DFT results

Q: What does r2SCAN+rVV10 give for a 4-layer stack of H-MoTe2 in AbA BcB CaC AbA stacking (sites lettered from the bottom, anions in capitals, doped by two symmetric gates, carriers at 300 K, atoms held fixed) (remark: not checked against measurements)?
A: The fraction of carriers in layer 3 from the bottom at an electron density of 1×10¹³ cm⁻² is 0.21, the fraction of carriers in layer 4 from the bottom at an electron density of 1×10¹³ cm⁻² is 0.08, the fraction of carriers in layer 1 from the bottom at an electron density of 3×10¹³ cm⁻² is 0.38, the fraction of carriers in layer 2 from the bottom at an electron density of 3×10¹³ cm⁻² is 0.23, the fraction of carriers in layer 3 from the bottom at an electron density of 3×10¹³ cm⁻² is 0.18 and the fraction of carriers in layer 4 from the bottom at an electron density of 3×10¹³ cm⁻² is 0.21.

Q: What does rev-vdW-DF2 with spin-orbit coupling give for a 4-layer stack of MoS2 in AbA BcB AbA BcB stacking (sites lettered from the bottom, anions in capitals, doped by two symmetric gates, carriers at 300 K, atoms held fixed) (remark: not checked against measurements)?
A: The fraction of carriers in layer 3 from the bottom at an electron density of 1×10¹³ cm⁻² is 0.37, the fraction of carriers in layer 4 from the bottom at an electron density of 1×10¹³ cm⁻² is 0.15, the fraction of carriers in layer 1 from the bottom at an electron density of 3×10¹³ cm⁻² is 0.27, the fraction of carriers in layer 2 from the bottom at an electron density of 3×10¹³ cm⁻² is 0.23, the fraction of carriers in layer 3 from the bottom at an electron density of 3×10¹³ cm⁻² is 0.31 and the fraction of carriers in layer 4 from the bottom at an electron density of 3×10¹³ cm⁻² is 0.20.